Relaxed structures from a DFT study of Mg on Si's site at the C core of the Frank partial of vacancy type in SiC (P63mc)

They can include metastable forms and reference structures, such as a clean host or a free molecule. Learned potentials proposed many of the starting structures, and made any amorphous part.

The defect in the dipole's cell (C360MgSi359, charge -1, net moment 1 μB), relaxed in r2SCAN:
720
Lattice="15.9459 -19.0004 0.0069 16.0182 19.0004 0.1043 0 0 12.3107" pbc="T T T"
C 15.902 -14.165 0.022
Si 17.701 -13.538 0.047
Si 15.94 -10.965 0.034
C 15.942 -9.073 0.038
Si 12.571 -3.355 0.048
Si 3.481 0.323 0.038
C 3.557 2.269 0.045
C 17.714 -11.621 0.052
Si 21.262 -10.858 0.074
C 21.255 -8.973 0.069
Si 19.476 -8.419 0.06
Si 24.803 -8.032 0.073
C 19.488 -6.534 0.068
Si 15.993 -5.93 0.051
Si 21.242 -5.855 0.076
C 16.048 -4.062 0.071
C 21.26 -3.99 0.089
Si 17.806 -3.433 0.088
C 17.883 -1.562 0.12
C 12.688 -1.531 0.102
Si 16.141 -0.935 0.111
Si 21.361 -0.909 0.138
Si 10.974 -0.841 0.118
C 11.04 0.911 0.118
C 16.119 0.93 0.136
Si 14.372 1.541 0.122
Si 5.363 3.02 0.093
C 8.956 3.037 0.106
C 14.281 3.405 0.112
C 19.482 3.423 0.134
Si 10.69 3.741 0.106
Si 21.237 3.99 0.137
Si 16.017 4.054 0.117
C 5.356 4.946 0.076
C 10.689 5.619 0.096
Si 7.116 5.778 0.087
C 21.267 5.849 0.104
C 16.003 5.93 0.105
Si 12.447 6.375 0.098
Si 17.762 6.573 0.105
C 7.123 7.683 0.078
C 12.469 8.258 0.088
C 17.767 8.467 0.09
Si 10.66 8.685 0.083
Si 15.991 9.08 0.088
C 10.667 10.569 0.071
Mg 8.954 0.982 0.235
Si 19.531 1.553 0.192
C 21.268 0.919 0.283
Si 8.004 -5.271 1.447
C 8.048 -3.398 1.376
C 25.255 0.463 1.36
C 13.224 -14.041 1.534
C 9.727 -11.115 1.524
C 7.948 -8.412 1.497
Si 11.526 -8.175 1.531
C 11.547 -6.303 1.529
C 6.183 -5.685 1.495
Si 9.863 -3.086 1.546
C 2.639 -2.889 1.494
Si 4.479 -2.28 1.502
Si 24.23 -1.101 1.543
Si 0.757 0.334 1.529
Si 6.115 0.444 1.453
Si 27.177 0.529 1.508
C 16.76 -16.741 1.551
C 18.602 -14.174 1.591
Si 15.022 -13.485 1.557
Si 20.387 -13.467 1.62
C 15.04 -11.57 1.568
C 20.393 -11.548 1.613
Si 18.602 -10.975 1.595
Si 13.286 -10.832 1.55
C 18.6 -9.079 1.595
C 13.276 -8.946 1.553
C 23.928 -8.732 1.614
Si 16.833 -8.451 1.582
Si 22.122 -8.289 1.61
C 16.855 -6.564 1.59
C 22.124 -6.423 1.613
Si 18.617 -5.928 1.606
Si 13.358 -5.849 1.563
Si 23.872 -5.703 1.607
C 18.658 -4.057 1.624
C 13.426 -4.003 1.585
C 23.849 -3.883 1.602
Si 15.199 -3.422 1.609
Si 20.404 -3.397 1.633
Si 25.502 -2.972 1.601
C 29.111 -2.932 1.59
C 15.291 -1.558 1.641
Si 13.558 -0.922 1.633
C 4.371 -0.332 1.586
C 30.871 -0.303 1.6
Si 11.793 1.491 1.629
C 6.293 2.426 1.643
C 27.354 2.518 1.591
Si 2.64 2.903 1.58
Si 29.175 3.026 1.619
C 11.662 3.317 1.646
Si 8.037 3.363 1.625
Si 23.867 3.796 1.583
Si 13.388 3.981 1.647
C 23.924 5.639 1.596
C 13.364 5.838 1.639
C 18.633 5.933 1.647
Si 25.746 5.993 1.616
Si 9.77 6.106 1.633
Si 15.116 6.534 1.641
Si 20.407 6.508 1.64
C 9.795 7.993 1.626
Si 7.981 8.389 1.62
C 15.122 8.424 1.629
C 20.415 8.39 1.623
Si 23.99 8.707 1.61
Si 13.328 8.941 1.625
Si 18.655 9.082 1.626
C 13.323 10.844 1.613
C 18.648 10.982 1.615
Si 11.515 11.301 1.609
Si 22.209 11.409 1.61
Si 16.865 11.639 1.613
C 11.502 13.218 1.599
C 16.852 13.562 1.603
Si 13.224 14.089 1.596
Si 18.654 14.186 1.605
Si 14.972 16.758 1.594
C 20.496 -1.538 1.669
C 9.979 -1.258 1.686
Si 18.736 -0.933 1.665
C 13.558 0.921 1.664
C 18.69 0.93 1.717
Si 16.948 1.562 1.68
C 16.885 3.439 1.659
C 22.081 3.36 1.681
Si 18.629 4.057 1.668
C 8.009 5.273 1.653
Si 22.159 1.516 1.863
C 8.732 -0.311 1.961
C 7.395 -0.751 2.162
Si 24.47 1.274 2.843
Si 7.212 -2.523 2.882
Si 8.86 -7.888 3.033
C 8.865 -6.011 2.998
Si 5.335 -4.94 3.034
C 5.362 -2.996 3.02
C 14.025 -16.69 3.055
Si 15.855 -16.089 3.085
C 15.901 -14.165 3.099
Si 17.699 -13.538 3.124
Si 12.374 -13.305 3.072
C 17.713 -11.621 3.13
C 12.383 -11.396 3.085
Si 15.94 -10.965 3.112
Si 10.637 -10.589 3.066
C 15.942 -9.073 3.115
C 21.254 -8.971 3.147
C 10.612 -8.708 3.065
Si 14.186 -8.376 3.097
Si 19.475 -8.418 3.138
C 14.214 -6.502 3.104
C 19.488 -6.533 3.145
C 24.806 -6.161 3.146
Si 15.994 -5.93 3.128
Si 10.69 -5.621 3.064
Si 26.527 -5.265 3.144
C 16.049 -4.062 3.147
C 10.76 -3.771 3.082
Si 12.582 -3.363 3.122
Si 22.996 -3.31 3.139
C 26.496 -3.335 3.139
Si 28.159 -2.333 3.123
C 23.159 -1.414 3.112
C 1.677 -0.309 3.074
C 28.048 -0.271 3.073
Si 3.513 0.332 3.12
Si 29.941 0.357 3.128
C 3.558 2.271 3.124
C 24.686 3.09 3.103
Si 26.533 3.319 3.135
Si 23.066 6.322 3.144
C 23.072 8.191 3.148
Si 14.179 11.554 3.15
C 14.154 13.496 3.138
C 19.543 13.513 3.144
Si 15.937 14.193 3.141
C 15.904 16.122 3.134
Si 17.731 16.764 3.144
Si 21.258 -10.854 3.155
Si 24.803 -8.032 3.151
Si 21.242 -5.855 3.153
C 21.26 -3.99 3.166
Si 17.806 -3.434 3.165
C 17.883 -1.562 3.196
C 12.732 -1.536 3.175
Si 11.029 -0.901 3.178
Si 16.14 -0.936 3.185
Si 21.361 -0.909 3.215
C 11.041 0.894 3.2
C 16.12 0.929 3.215
Si 9.227 0.997 3.243
Si 14.376 1.543 3.197
C 8.96 2.856 3.187
Si 5.368 2.988 3.168
C 14.282 3.405 3.19
C 19.482 3.423 3.211
Si 10.721 3.733 3.18
Si 21.237 3.989 3.214
Si 16.018 4.054 3.195
C 5.351 4.936 3.16
C 26.593 5.238 3.155
C 10.678 5.6 3.176
Si 7.101 5.784 3.175
C 21.267 5.848 3.181
C 16.003 5.93 3.183
Si 12.448 6.369 3.175
Si 17.763 6.573 3.183
C 7.118 7.687 3.166
C 12.466 8.252 3.166
C 17.767 8.467 3.168
Si 10.659 8.685 3.162
Si 21.32 8.953 3.159
Si 15.991 9.08 3.166
C 10.667 10.569 3.15
C 21.309 10.841 3.151
C 15.979 10.985 3.154
Si 19.547 11.593 3.153
Si 19.531 1.553 3.269
C 21.268 0.919 3.361
C 8.068 -3.442 4.422
C 25.255 0.463 4.438
Si 8.013 -5.292 4.519
C 16.758 -16.741 4.628
C 13.225 -14.041 4.612
Si 15.022 -13.486 4.635
C 15.04 -11.57 4.646
C 9.728 -11.116 4.602
Si 13.286 -10.833 4.628
C 13.277 -8.946 4.631
C 7.95 -8.413 4.576
Si 11.526 -8.176 4.609
C 11.548 -6.303 4.608
Si 13.36 -5.851 4.641
C 6.186 -5.688 4.57
Si 9.869 -3.083 4.603
C 2.635 -2.886 4.574
Si 4.476 -2.278 4.568
Si 24.23 -1.101 4.621
Si 0.748 0.333 4.6
Si 27.177 0.529 4.586
C 18.598 -14.173 4.668
Si 20.381 -13.465 4.691
C 20.389 -11.547 4.69
Si 18.6 -10.974 4.673
C 18.6 -9.079 4.673
C 23.929 -8.732 4.692
Si 16.833 -8.45 4.659
Si 22.123 -8.29 4.688
C 16.855 -6.564 4.667
C 22.124 -6.423 4.691
Si 18.618 -5.928 4.684
Si 23.872 -5.702 4.685
C 18.658 -4.058 4.701
C 13.43 -4.004 4.663
C 23.849 -3.883 4.68
Si 15.204 -3.424 4.688
Si 20.404 -3.397 4.71
Si 25.502 -2.972 4.679
C 29.109 -2.933 4.668
C 15.301 -1.56 4.722
C 20.497 -1.538 4.746
C 10.045 -1.247 4.725
Si 13.574 -0.93 4.715
Si 18.737 -0.933 4.741
C 4.413 -0.323 4.659
C 30.866 -0.303 4.676
C 13.562 0.914 4.739
Si 11.815 1.486 4.736
C 6.296 2.399 4.712
C 27.354 2.517 4.669
Si 2.636 2.904 4.653
Si 29.175 3.025 4.697
Si 8.017 3.318 4.719
C 11.663 3.305 4.727
C 16.886 3.438 4.737
Si 23.866 3.796 4.66
Si 13.395 3.98 4.726
Si 18.63 4.056 4.746
C 8.017 5.23 4.711
C 23.924 5.639 4.673
C 13.362 5.835 4.717
C 18.633 5.933 4.725
Si 25.746 5.992 4.694
Si 9.768 6.097 4.711
Si 15.116 6.533 4.718
Si 20.407 6.508 4.718
C 9.794 7.985 4.703
Si 7.981 8.39 4.697
C 15.121 8.422 4.707
C 20.415 8.389 4.702
Si 23.991 8.706 4.689
Si 13.327 8.939 4.703
Si 18.655 9.082 4.705
C 13.323 10.842 4.691
C 18.648 10.981 4.694
Si 11.515 11.301 4.687
Si 22.209 11.407 4.688
Si 16.865 11.639 4.691
C 11.502 13.217 4.677
C 16.852 13.562 4.682
Si 13.223 14.089 4.674
Si 18.654 14.187 4.681
Si 14.969 16.757 4.671
C 8.822 -0.213 4.795
C 18.691 0.93 4.795
Si 16.951 1.562 4.757
C 22.081 3.359 4.758
C 7.474 -0.793 4.918
Si 22.159 1.516 4.94
Si 6.121 0.459 5.111
Si 7.256 -2.536 5.849
Si 24.471 1.274 5.921
C 14.026 -16.691 6.134
Si 12.374 -13.305 6.15
Si 10.637 -10.59 6.144
C 10.612 -8.708 6.143
Si 8.861 -7.888 6.114
C 8.867 -6.01 6.08
Si 10.69 -5.615 6.139
Si 5.344 -4.932 6.105
C 5.388 -2.97 6.081
C 1.658 -0.313 6.144
Si 15.856 -16.09 6.164
C 15.901 -14.165 6.178
Si 17.699 -13.539 6.203
C 17.712 -11.621 6.208
C 12.383 -11.396 6.163
Si 15.94 -10.966 6.19
Si 21.26 -10.861 6.23
C 15.942 -9.073 6.193
C 21.256 -8.976 6.225
Si 14.187 -8.376 6.175
Si 19.476 -8.42 6.216
Si 24.804 -8.03 6.229
C 14.216 -6.502 6.182
C 19.489 -6.535 6.223
C 24.807 -6.16 6.224
Si 15.995 -5.931 6.206
Si 21.242 -5.855 6.231
Si 26.528 -5.264 6.222
C 16.051 -4.063 6.226
C 21.26 -3.99 6.244
C 10.759 -3.759 6.154
Si 12.585 -3.365 6.2
Si 17.808 -3.434 6.243
Si 22.996 -3.31 6.216
C 26.496 -3.335 6.217
Si 28.159 -2.333 6.201
C 23.158 -1.414 6.19
C 28.049 -0.271 6.152
Si 3.472 0.322 6.185
Si 29.944 0.357 6.207
C 3.551 2.27 6.199
Si 5.355 3.015 6.239
C 24.686 3.09 6.181
Si 26.533 3.319 6.213
C 5.349 4.944 6.23
C 26.593 5.238 6.233
Si 7.107 5.767 6.243
Si 23.066 6.322 6.222
C 7.122 7.673 6.234
C 12.465 8.25 6.244
C 23.072 8.191 6.227
C 17.767 8.466 6.246
Si 10.658 8.682 6.239
Si 21.321 8.953 6.237
Si 15.99 9.079 6.244
C 10.667 10.567 6.227
C 21.31 10.842 6.229
C 15.979 10.985 6.232
Si 14.179 11.553 6.227
Si 19.55 11.596 6.23
C 14.153 13.495 6.216
C 19.549 13.521 6.22
Si 15.936 14.192 6.218
C 15.901 16.12 6.213
Si 17.725 16.76 6.22
C 17.888 -1.562 6.274
C 12.74 -1.538 6.255
Si 11.036 -0.911 6.255
Si 16.148 -0.937 6.264
Si 21.36 -0.909 6.293
C 11.035 0.885 6.285
C 16.122 0.928 6.291
Si 9.217 0.967 6.311
Si 14.381 1.542 6.277
Si 19.532 1.553 6.347
C 8.956 2.834 6.264
C 14.283 3.404 6.267
C 19.483 3.423 6.289
Si 10.716 3.728 6.263
Si 21.238 3.989 6.292
Si 16.02 4.054 6.273
C 10.676 5.594 6.253
C 21.267 5.848 6.259
C 16.003 5.929 6.26
Si 12.448 6.367 6.254
Si 17.763 6.573 6.26
C 21.269 0.919 6.438
C 8.058 -3.392 7.483
Si 6.107 0.462 7.499
C 25.255 0.463 7.515
C 6.187 -5.678 7.646
Si 8.008 -5.269 7.589
C 2.64 -2.887 7.647
Si 4.476 -2.274 7.641
C 16.761 -16.741 7.708
C 18.6 -14.176 7.747
C 13.224 -14.041 7.69
Si 15.022 -13.486 7.713
C 15.04 -11.57 7.724
C 9.727 -11.115 7.68
Si 13.286 -10.832 7.706
C 13.277 -8.946 7.709
Si 16.833 -8.451 7.737
C 7.949 -8.412 7.654
Si 11.527 -8.175 7.685
C 16.855 -6.564 7.746
C 11.549 -6.303 7.682
Si 13.361 -5.852 7.718
C 13.432 -4.006 7.74
Si 9.868 -3.074 7.679
C 29.111 -2.932 7.746
Si 24.23 -1.101 7.699
C 4.379 -0.331 7.731
Si 0.759 0.334 7.686
Si 27.177 0.529 7.664
C 27.354 2.517 7.747
Si 2.64 2.901 7.736
Si 23.867 3.796 7.738
Si 20.384 -13.472 7.776
C 20.391 -11.552 7.768
Si 18.601 -10.976 7.751
C 18.6 -9.08 7.751
C 23.929 -8.732 7.767
Si 22.123 -8.29 7.765
C 22.125 -6.423 7.769
Si 18.618 -5.928 7.762
Si 23.872 -5.702 7.762
C 18.657 -4.057 7.78
C 23.849 -3.883 7.757
Si 15.206 -3.425 7.766
Si 20.404 -3.397 7.789
Si 25.502 -2.972 7.757
C 15.307 -1.561 7.799
C 20.497 -1.538 7.825
C 10.031 -1.239 7.802
Si 13.583 -0.93 7.794
Si 18.736 -0.934 7.822
C 30.872 -0.303 7.758
C 13.564 0.914 7.815
Si 11.817 1.484 7.822
Si 16.952 1.561 7.836
C 6.282 2.419 7.795
Si 29.175 3.025 7.775
Si 8.013 3.313 7.802
C 11.663 3.303 7.803
C 16.887 3.438 7.815
C 22.081 3.359 7.836
Si 13.396 3.979 7.805
Si 18.631 4.056 7.823
C 8.017 5.226 7.784
C 23.924 5.639 7.751
C 13.362 5.834 7.795
C 18.633 5.933 7.802
Si 25.746 5.993 7.772
Si 9.767 6.096 7.79
Si 15.116 6.533 7.797
Si 20.407 6.508 7.796
C 9.794 7.984 7.779
Si 7.981 8.39 7.769
C 15.121 8.422 7.785
C 20.415 8.39 7.779
Si 23.99 8.707 7.767
Si 13.327 8.939 7.781
Si 18.656 9.083 7.782
C 13.323 10.842 7.768
C 18.649 10.984 7.771
Si 11.515 11.301 7.764
Si 22.211 11.411 7.764
Si 16.865 11.639 7.769
C 11.502 13.217 7.755
C 16.853 13.563 7.759
Si 13.224 14.09 7.752
Si 18.655 14.188 7.757
Si 14.972 16.758 7.751
C 8.805 -0.194 7.865
C 18.692 0.93 7.872
Si 22.159 1.516 8.018
C 7.441 -0.716 8.141
Si 7.242 -2.528 8.94
Si 24.471 1.274 8.999
C 14.025 -16.69 9.211
Si 15.856 -16.089 9.241
Si 12.374 -13.304 9.227
C 12.382 -11.395 9.24
Si 10.636 -10.587 9.221
C 10.61 -8.704 9.22
Si 8.858 -7.881 9.189
C 8.862 -5.997 9.152
Si 10.69 -5.619 9.213
Si 5.344 -4.932 9.184
C 10.761 -3.767 9.223
C 5.388 -2.967 9.16
C 1.692 -0.308 9.232
C 28.048 -0.271 9.229
C 15.901 -14.165 9.255
Si 17.699 -13.539 9.281
C 17.713 -11.621 9.286
Si 15.94 -10.965 9.268
Si 21.259 -10.855 9.305
C 15.942 -9.073 9.271
C 21.254 -8.972 9.302
Si 14.186 -8.375 9.254
Si 19.475 -8.418 9.293
Si 24.803 -8.032 9.306
C 14.214 -6.501 9.261
C 19.488 -6.534 9.301
C 24.806 -6.16 9.301
Si 15.994 -5.93 9.285
Si 21.242 -5.855 9.309
Si 26.527 -5.264 9.3
C 16.049 -4.062 9.306
C 21.26 -3.99 9.322
Si 12.588 -3.366 9.276
Si 17.806 -3.434 9.322
Si 22.996 -3.31 9.294
C 26.496 -3.335 9.294
Si 28.159 -2.332 9.279
C 12.748 -1.541 9.327
C 23.158 -1.414 9.268
Si 11.056 -0.908 9.32
Si 16.142 -0.936 9.348
Si 3.536 0.331 9.274
Si 29.942 0.357 9.284
C 3.563 2.268 9.282
C 8.954 2.841 9.347
Si 5.372 2.979 9.33
C 24.686 3.09 9.259
Si 26.533 3.319 9.291
C 14.283 3.405 9.345
Si 10.721 3.73 9.346
C 5.355 4.929 9.312
C 26.593 5.238 9.311
C 10.676 5.597 9.329
Si 7.102 5.781 9.312
C 21.267 5.849 9.337
C 16.003 5.93 9.338
Si 23.066 6.322 9.3
Si 12.448 6.368 9.333
Si 17.763 6.573 9.338
C 7.118 7.686 9.302
C 23.072 8.192 9.304
C 12.466 8.251 9.321
C 17.767 8.467 9.323
Si 10.659 8.684 9.316
Si 21.321 8.955 9.314
Si 15.99 9.08 9.321
C 10.667 10.568 9.303
C 21.31 10.845 9.306
C 15.98 10.986 9.31
Si 14.18 11.554 9.305
Si 19.55 11.598 9.307
C 14.156 13.497 9.293
C 19.55 13.523 9.297
Si 15.94 14.194 9.296
C 15.909 16.124 9.291
Si 17.739 16.765 9.3
C 17.884 -1.562 9.355
Si 21.36 -0.909 9.372
C 11.041 0.885 9.364
C 16.123 0.929 9.368
Si 9.23 0.982 9.399
Si 14.381 1.542 9.358
Si 19.531 1.553 9.425
C 19.483 3.423 9.367
Si 21.238 3.989 9.37
Si 16.019 4.054 9.35
C 21.268 0.919 9.516
C 8.057 -3.388 10.568
C 25.255 0.463 10.593
C 7.949 -8.409 10.73
C 6.185 -5.678 10.724
Si 8.004 -5.267 10.668
C 2.652 -2.881 10.729
Si 4.497 -2.274 10.728
C 8.813 -0.411 10.741
Si 27.177 0.53 10.741
C 16.761 -16.74 10.783
C 18.602 -14.175 10.824
C 13.224 -14.041 10.767
Si 15.022 -13.485 10.791
Si 20.387 -13.466 10.846
C 15.04 -11.569 10.802
C 20.393 -11.548 10.844
C 9.727 -11.114 10.757
Si 18.602 -10.975 10.828
Si 13.285 -10.832 10.783
C 18.6 -9.079 10.828
C 13.275 -8.945 10.786
C 23.928 -8.732 10.845
Si 16.833 -8.451 10.815
Si 22.122 -8.289 10.843
Si 11.525 -8.173 10.764
C 16.855 -6.564 10.824
C 22.124 -6.423 10.846
C 11.544 -6.299 10.762
Si 18.617 -5.928 10.84
Si 13.357 -5.849 10.798
Si 23.872 -5.703 10.84
C 13.424 -4.002 10.822
C 23.849 -3.883 10.835
Si 15.199 -3.422 10.846
Si 9.882 -3.11 10.76
Si 25.502 -2.972 10.834
C 29.111 -2.932 10.823
C 10.045 -1.28 10.843
Si 24.23 -1.101 10.777
C 4.451 -0.324 10.826
C 30.87 -0.302 10.831
Si 0.756 0.334 10.755
C 27.354 2.518 10.824
Si 2.64 2.902 10.81
Si 23.867 3.796 10.816
C 8.009 5.27 10.84
C 23.924 5.64 10.829
Si 25.746 5.993 10.849
Si 7.981 8.389 10.846
Si 23.99 8.709 10.844
C 13.323 10.844 10.845
C 18.65 10.985 10.848
Si 11.515 11.301 10.841
Si 22.21 11.411 10.843
Si 16.866 11.641 10.846
C 11.502 13.218 10.832
C 16.856 13.565 10.837
Si 13.224 14.09 10.829
Si 18.66 14.19 10.837
Si 14.972 16.758 10.826
C 18.658 -4.058 10.858
Si 20.404 -3.397 10.867
C 15.291 -1.558 10.882
C 20.497 -1.538 10.903
Si 13.559 -0.923 10.885
Si 18.737 -0.933 10.899
C 13.563 0.92 10.885
Si 11.801 1.488 10.926
Si 16.949 1.562 10.914
C 6.31 2.398 10.882
Si 29.175 3.026 10.852
C 11.663 3.313 10.88
Si 8.042 3.358 10.902
C 16.886 3.439 10.893
C 22.081 3.36 10.914
Si 13.389 3.98 10.882
Si 18.63 4.057 10.901
C 13.364 5.838 10.872
C 18.633 5.933 10.88
Si 9.769 6.106 10.868
Si 15.116 6.534 10.874
Si 20.407 6.508 10.873
C 9.795 7.993 10.854
C 15.122 8.423 10.862
C 20.415 8.39 10.856
Si 13.328 8.941 10.858
Si 18.656 9.083 10.859
C 18.69 0.93 10.951
Si 22.159 1.516 11.096
C 7.59 -0.737 11.285
Si 6.149 0.474 11.315
Si 7.28 -2.568 12.089
Si 24.471 1.274 12.076
C 8.857 -5.997 12.232
C 5.401 -2.966 12.248
C 14.026 -16.69 12.288
Si 15.857 -16.089 12.318
Si 12.374 -13.304 12.305
C 12.382 -11.395 12.318
Si 10.636 -10.587 12.299
C 10.609 -8.704 12.298
Si 14.186 -8.375 12.331
Si 8.857 -7.88 12.267
C 14.214 -6.501 12.338
Si 10.685 -5.618 12.299
Si 5.346 -4.934 12.267
C 10.75 -3.768 12.318
C 23.158 -1.414 12.345
C 1.666 -0.312 12.298
C 28.049 -0.271 12.307
C 24.686 3.09 12.337
C 24.806 -6.161 12.379
Si 26.527 -5.265 12.377
Si 22.996 -3.31 12.372
C 26.496 -3.335 12.372
Si 28.159 -2.332 12.356
Si 29.944 0.357 12.361
Si 26.533 3.319 12.368
C 26.593 5.239 12.388
Si 23.066 6.322 12.377
C 23.072 8.192 12.381
Si 21.321 8.954 12.392
C 21.31 10.843 12.383
C 15.979 10.986 12.387
Si 14.179 11.554 12.382
Si 19.55 11.597 12.386
C 14.155 13.497 12.37
C 19.551 13.523 12.377
Si 15.938 14.193 12.374
C 15.906 16.122 12.367
Si 17.732 16.76 12.377
